Computed values

zabuyelite (Li2CO3), (001) face, 8.4-Å-thick slab by DFT (PBE) (remark: doubtful: it includes the strain energy of another functional's geometry) -> surface energy 0.18 J/m²
BSbO4 (space group I-4), (100) surface, 7.2 Å film by rSCAN (remark: doubtful: it includes the strain energy of another functional's geometry) -> surface energy 1.27 J/m²